crystal  case  theory  remark  result
Si0.5Ge0.5(100)-(2×1):H (1 H per dimer atom)  reaction Si-H* + MoCl5 → Si-Cl* + MoHCl4, supercell area of 1.22 nm²  optB88-vdW//r2SCAN+rVV10  not checked against measurements; one random arrangement of the alloy  reaction energy with the products still adsorbed, referenced to the separated reactants -0.81 eV; net reaction energy with reactants and products at infinite separation -0.15 eV; product desorption energy 0.66 eV
clean (111) surface of copper  reaction [C4H2S]H* + RuO4 → [C4H2S]ORuO2(OH)* at a full inhibitor layer of thiophene (bound by thiophene → C4H3S* + ½ H2; 4.7 per nm²), supercell area 1.48 nm², p_gas = 10 Pa  transition-state theory on r2SCAN+rVV10  not checked against measurements; the adsorbed precursor is ionized, so this holds only at about one per cell; with estimated vibrations  log10(A / s⁻¹) for the reaction from the adsorbed state at 250 °C 11.6; log10 of the surface reaction rate constant relative to the adsorbed state, k in s⁻¹, T = 250 °C 5.3
bare Ru(0001)  HfCl4 adsorbed on a full inhibitor layer of octylphosphonic acid (bound by OctPO3H2 → PC8H18O3* + ½ H2; 5.7 per nm²), less one molecule per cell,, 1.57 nm² cell  rev-vdW-DF2//r2SCAN+rVV10  not checked against measurements; the adsorbed precursor has a lower state, perhaps behind a barrier; the reference layer relaxed to a lower form  E_ads of the molecule (negative = bound) -0.49 eV
clean (110) surface of molybdenum  reaction C4H9S* + H2 → BuSH + H* at a full inhibitor layer of butanethiol (bound by BuSH → C4H9S* + ½ H2; 5.9 per nm²), supercell area of 1.54 nm²  RPBE//r2SCAN+rVV10  r2SCAN+rVV10 missed its lab check on layers' densities and losses  net reaction energy with reactants and products at infinite separation 0.23 eV